Computed values

| Compound | Theory | Remark | Result |
|---|---|---|---|
| film of Sc₂Se₃(001) on Ca₃AsN(100) | r²SCAN+rVV10 | - | work of separation 0.938 J/m²; shortest distance across 1.97 Å; interface dipole 2.32 eV |
| film of AgAlTe₂(101) on BaF₂(111), coincidence cell 2 | r²SCAN+rVV10 | - | work of separation 0.746 J/m²; shortest distance across 1.72 Å; interface dipole 1.29 eV |
| film of TiAl(101) on RbAgO(101) | r²SCAN+rVV10 | this method failed a lab check: work of separation | work of separation 2.12 J/m² |
| film of TiW(100) [bcc (100)] on AuSn₄(010) | r²SCAN+rVV10 | - | work of separation 2.86 J/m²; shortest distance across 2.68 Å; contact potential -0.638 eV |
| F-43m AlAs(110) on Pnma TaVO5(100) | r²SCAN+rVV10 | - | work of separation 0.655 J/m²; shortest distance across 1.80 Å; interface dipole -0.539 eV |
| film of CaAl₄O₇(110) on Gd₃BiO₃(201̄) | r²SCAN+rVV10 | - | work of separation 1.72 J/m²; shortest distance across 2.26 Å; interface dipole -1.46 eV |
| film of LuRh₂(110) on Ta₆S(100) | r²SCAN+rVV10 | - | work of separation 4.51 J/m²; shortest distance across 2.35 Å; contact potential 0.223 eV |
| F-43m ZnS(110) on Pnma GdAlO3(001) | r²SCAN+rVV10 | - | work of separation 1.44 J/m²; shortest distance across 2.00 Å; interface dipole 0.926 eV |